Simulation summary

Y2Sc5InN8 (#21); SCAN; calculated band gap 0.9 eV